Simulation summary

formula, system, method, Zr-O Wiberg bond order (bond to the leaving group), intrinsic atomic orbital charge on the central Zr [e], intrinsic atomic orbital charge on the leaving O [e], Zr-Cl Wiberg bond order (new bond)
second intermediate in the aqueous cleavage of the Zr-O bond of Zr(OSiH3)2(OH)-OSiH3 (a cluster model of a silicate of Zr) by HCl, "3 further explicit waters, etchant at 1 mol/L, its parts already together, a path on which the metal first binds the new group; at this point: with the bond whole and a new group other than water on the metal", ωB97M-V/SMD//B3LYP-D4, 0.30, 1.64, -0.85, 0.58